RPBE on r2SCAN geometries gives beryllium impurity atoms dissolved in tungsten carbide W$_2$C (space group No. 162) (chemical potentials bounded by the elemental phases or spontaneous vacancy formation, competing compounds not considered) (remark: not checked against measurements) a W-rich equilibrium activation enthalpy of interstitial diffusion, with its most stable site as the zero of energy of 3.00 eV and a C-rich equilibrium activation enthalpy of interstitial diffusion, with its most stable site as the zero of energy of 3.05 eV.
optB86b-vdW on r2SCAN geometries gives rhodium impurity atoms dissolved in cobalt silicide CoSi$_2$ (space group No. 225) (chemical potentials bounded by the elemental phases or spontaneous vacancy formation, competing compounds not considered) (remark: not checked against measurements) a Co-rich equilibrium activation enthalpy of interstitial diffusion, with its most stable site as the zero of energy of 2.47 eV and a Si-rich equilibrium activation enthalpy of interstitial diffusion, with its most stable site as the zero of energy of 3.12 eV.
PBEsol on r2SCAN geometries gives iridium impurity atoms dissolved in titanium silicide TiSi$_2$ (space group No. 70) (chemical potentials bounded by the elemental phases or spontaneous vacancy formation, competing compounds not considered) (remark: not checked against measurements) a Ti-rich equilibrium activation enthalpy of interstitial diffusion, with its most stable site as the zero of energy of 2.93 eV and a Si-rich equilibrium activation enthalpy of interstitial diffusion, with its most stable site as the zero of energy of 4.40 eV.
PBEsol on r2SCAN geometries gives dissolved Fe in HfB2 (space group P6/mmm) (rich limits set by the pure elements or spontaneous vacancies, ignoring other compounds) (remark: not checked against measurements; may not be converged with the cell's size; a moment differs between the k-meshes; this route is in doubt) a Hf-rich equilibrium activation enthalpy of interstitial diffusion, with its most stable site as the zero of energy of 6.53 eV and a B-rich equilibrium activation enthalpy of interstitial diffusion, with its most stable site as the zero of energy of 8.09 eV.
r²SCAN gives manganese impurity atoms dissolved in titanium silicide TiSi (space group No. 62) (chemical potentials bounded by the elemental phases or spontaneous vacancy formation, competing compounds not considered) (remark: not checked against measurements) a Ti-rich equilibrium activation enthalpy of interstitial diffusion, with its most stable site as the zero of energy of 4.13 eV and a Si-rich equilibrium activation enthalpy of interstitial diffusion, with its most stable site as the zero of energy of 4.47 eV.
RPBE on r2SCAN geometries gives palladium impurity atoms dissolved in Hf (space group No. 194) (remark: the same calculation in r2SCAN missed its lab check) an equilibrium E$_a$ for interstitial diffusion, from the ground-state site of 2.31 eV.
PBEsol on r2SCAN geometries gives iridium impurity atoms dissolved in niobium nitride Nb$_4$N$_3$ (space group No. 139) (chemical potentials bounded by the elemental phases or spontaneous vacancy formation, competing compounds not considered) (remark: not checked against measurements) a Nb-rich equilibrium activation enthalpy of interstitial diffusion, with its most stable site as the zero of energy of 4.89 eV and a N-rich equilibrium activation enthalpy of interstitial diffusion, with its most stable site as the zero of energy of 6.93 eV.
RPBE on r2SCAN geometries gives gallium impurity atoms dissolved in rhodium silicide RhSi (space group No. 62) (chemical potentials bounded by the elemental phases or spontaneous vacancy formation, competing compounds not considered) (remark: not checked against measurements) a Rh-rich equilibrium activation enthalpy of interstitial diffusion, with its most stable site as the zero of energy of 3.81 eV and a Si-rich equilibrium activation enthalpy of interstitial diffusion, with its most stable site as the zero of energy of 2.23 eV.
optB86b-vdW on r2SCAN geometries predicts that dissolved Si in ZrB2 (space group P6/mmm) (rich limits set by the pure elements or spontaneous vacancies, ignoring other compounds) (remark: not checked against measurements; may not be converged with the cell's size; this route is in doubt) has a Zr-rich equilibrium activation enthalpy of interstitial diffusion, with its most stable site as the zero of energy of 10.90 eV and a B-rich equilibrium activation enthalpy of interstitial diffusion, with its most stable site as the zero of energy of 9.32 eV.
RPBE on r2SCAN geometries gives vanadium impurity atoms dissolved in molybdenum phosphide MoP (space group No. 187) (chemical potentials bounded by the elemental phases or spontaneous vacancy formation, competing compounds not considered) (remark: not checked against measurements) a Mo-rich equilibrium activation enthalpy of interstitial diffusion, with its most stable site as the zero of energy of 6.02 eV and a P-rich equilibrium activation enthalpy of interstitial diffusion, with its most stable site as the zero of energy of 7.27 eV.
RPBE on r2SCAN geometries gives magnesium impurity atoms dissolved in molybdenum carbide MoC (space group No. 187) (chemical potentials bounded by the elemental phases or spontaneous vacancy formation, competing compounds not considered) (remark: not checked against measurements) a Mo-rich equilibrium activation enthalpy of interstitial diffusion, with its most stable site as the zero of energy of 5.93 eV and a C-rich equilibrium activation enthalpy of interstitial diffusion, with its most stable site as the zero of energy of 6.29 eV.
r²SCAN gives antimony impurity atoms dissolved in palladium silicide Pd$_2$Si (space group No. 189) (chemical potentials bounded by the elemental phases or spontaneous vacancy formation, competing compounds not considered) (remark: not checked against measurements; a lower, disordered structure isn't counted; this route is in doubt) a Pd-rich equilibrium activation enthalpy of interstitial diffusion, with its most stable site as the zero of energy of 5.57 eV and a Si-rich equilibrium activation enthalpy of interstitial diffusion, with its most stable site as the zero of energy of 3.49 eV.
r²SCAN gives dissolved Sb in V2N (space group P-31m) (rich limits set by the pure elements or spontaneous vacancies, ignoring other compounds) (remark: not checked against measurements) a V-rich equilibrium activation enthalpy of interstitial diffusion, with its most stable site as the zero of energy of 4.79 eV and a N-rich equilibrium activation enthalpy of interstitial diffusion, with its most stable site as the zero of energy of 6.43 eV.
optB86b-vdW on r2SCAN geometries gives germanium impurity atoms dissolved in hafnium carbide HfC (space group No. 225) (chemical potentials bounded by the elemental phases or spontaneous vacancy formation, competing compounds not considered) (remark: not checked against measurements) a Hf-rich equilibrium activation enthalpy of interstitial diffusion, with its most stable site as the zero of energy of 7.74 eV and a C-rich equilibrium activation enthalpy of interstitial diffusion, with its most stable site as the zero of energy of 6.33 eV.
optB86b-vdW on r2SCAN geometries gives dissolved Sb in WSi2 (space group I4/mmm) (rich limits set by the pure elements or spontaneous vacancies, ignoring other compounds) (remark: not checked against measurements; may not be converged with the cell's size; this route is in doubt) a W-rich equilibrium activation enthalpy of interstitial diffusion, with its most stable site as the zero of energy of 9.11 eV and a Si-rich equilibrium activation enthalpy of interstitial diffusion, with its most stable site as the zero of energy of 8.65 eV.